First-principles data

Formula & Symmetry & Functional & Volume per atom [Å³ per atom] \\
\hline
Al$_{15}$Ag$_{2}$NiTi$_{3}$ & Cm & MACE-MPA-0 (machine-learned potential) & 16.2 \\
HgAg$_{7}$Sc$_{2}$Y$_{2}$ & P1 & DFT (PBEsol) & 19.5 \\
ScZrZn3 & Cmcm & r2SCAN meta-GGA & 17.8 \\
SrAs & Immm & r2SCAN+D3(BJ) & 32.2 \\